Computed values

Ti$_2$NiMgO$_6$ (R3) by r2SCAN+U → formation enthalpy -2.9 eV atom⁻¹